DFT results

MACE-MPA-0 (machine-learned potential) run on HfPd₂In (space group P4/mmm, No. 123), -0.8% (001) biaxial strain finished: lowest q = 0 optical phonon frequency ν_opt (minus sign if imaginary) = 72.18 cm^-1
PBEsol run on RuCoPt₂Al₆ (space group P3m1, No. 156) finished: lowest q = 0 optical phonon frequency ν_opt (minus sign if imaginary) = 69.67 cm^-1
SG4 run on LiVRuSi (space group F4̄3m, No. 216) finished: lowest q = 0 optical phonon frequency ν_opt (minus sign if imaginary) = 253.3 cm^-1
PET-MAD-S 1.6 (machine-learned potential) run on Ta5Sn3 (space group I4/mcm) finished: lowest q = 0 optical phonon frequency ν_opt (minus sign if imaginary) = 46.81 cm^-1
PET-OMat-S (machine-learned potential) run on Nb3W5 (space group Im-3m) finished: lowest q = 0 optical phonon frequency ν_opt (minus sign if imaginary) = 134.0 cm^-1
PET-OMat-S (machine-learned potential) run on Al7NAs6 (space group R3m) finished: lowest q = 0 optical phonon frequency ν_opt (minus sign if imaginary) = 15.69 cm^-1
r2SCAN run on LaSb (lanthanum antimonide) (space group P4/mmm, No. 123) finished: lowest q = 0 optical phonon frequency ν_opt (minus sign if imaginary) = 76.58 cm^-1
PBEsol run on SrMnSi (space group P4/nmm, No. 129) finished: lowest q = 0 optical phonon frequency ν_opt (minus sign if imaginary) = 88.27 cm^-1
PET-OMAD-S (machine-learned potential) run on Mg₃Y₄Sn (space group R3̄m, No. 166) finished: lowest q = 0 optical phonon frequency ν_opt (minus sign if imaginary) = 76.89 cm^-1
MACE-MPA-0 (machine-learned potential) run on PdS (space group P63/mmc), +2% biaxial strain in the (0001) plane, other dimensions held finished: lowest q = 0 optical phonon frequency ν_opt (minus sign if imaginary) = 53.02 cm^-1
rVV10 run on C₂₂H₈S₆ (space group P1̄, No. 2), at p = 0.5 GPa (remark: doubtful: the cell isn't fully relaxed) finished: lowest q = 0 optical phonon frequency ν_opt (minus sign if imaginary) = 29.17 cm^-1
PET-OMat-S (machine-learned potential) run on TaMoNiAl₉ (space group R3, No. 146) finished: lowest q = 0 optical phonon frequency ν_opt (minus sign if imaginary) = 107.4 cm^-1